Calculated properties

[PBE+D3(BJ)] Na3SbO3 in I-43m, at 9 GPa: calculated lowest direct bandgap = 3.117 eV
[DFT-LDA] Zr3Si3N8 in R3: electron effective mass = 0.98 m0
[MACE-MPA-0 (machine-learned potential)] cubic CsNbO3: energy relative to the Amm2 phase = 133.3 meV/atom
[DFT (r2SCAN)] SnMgO2 in P4mm (remark: doubtful: it includes the strain energy of another functional's geometry): E_f = -1.9 eV per atom
[PET-OMat-S (machine-learned potential)] BaEuNi4P4 in C2/m, -1.2% biaxial strain in the (100) plane: volume = 17 A^3/atom
[rev-vdW-DF2] rock-salt GeSe in Fm-3m: lattice parameter a = 5.639 angstrom, mass density = 5.616 g/cm^3, ⟨dNN⟩ = 2.819 angstrom, shortest Se–X distance (X in the first shell) = 2.819 angstrom, longest Se bond length in the first coordination shell = 2.819 angstrom [measured: a = 5.73 Å (high-temperature cubic B1); GeSe (orthorhombic, Pnma): density = 5.529 g/cm³]
[MACE-MPA-0 (machine-learned potential)] Sc2YGa3N6 in Pm (remark: without LO-TO splitting): highest Γ-point phonon frequency = 587 1/cm
[DFT (PBEsol)] t-HfO2: mass density = 10.69 g/cm^3, ⟨dNN⟩ = 2.067 angstrom, lattice parameter a = 3.565 angstrom, lattice parameter c = 5.145 angstrom, shortest distance between hafnium and a neighbouring atom = 2.067 angstrom [measured: HfO2 (tetragonal, P42/nmc): density = 10 g/cm³ (high-temperature form)]
[DFT (PBEsol)] ordered Mo0.5W0.5O3 in Amm2, +1.6% biaxial strain in the (001) plane (remark: doubtful): reciprocal of the direction-averaged inverse hole effective mass = 1.661 m0
[PBE+D3(BJ)] AuHO in Aem2, -0.8% biaxial strain in the (100) plane (remark: doubtful: the gap is so narrow that the bands may be inverted): reciprocal of the direction-averaged inverse hole effective mass = 0.458 m0
[r2SCAN+D3(BJ)] TiPt3Se8 in C2/m: E_f = -0.6 eV per atom
[HSE06@PBE] Al4TeSeS2, sheet (remark: doubtful): electron affinity (EA) = 3.6 eV
[mBJ] ordered In0.25Ga0.25Al0.5P in P1: calculated bandgap energy = 2.1 eV
[DFT (PBE)] AuCuSn2 in Pnnm, +2% uniaxial strain along [001], other dimensions held: ⟨dNN⟩ = 2.736 angstrom, shortest Au–X distance (X in the first shell) = 2.665 angstrom, longest Au bond length in the first coordination shell = 2.893 angstrom
[GFN1-xTB (tight binding)] ordered InP0.25As0.75 in Pmm2: volume = 28 A^3/atom
[PBE0] AlScTa2O8 in P2: calculated lowest direct bandgap = 6.225 eV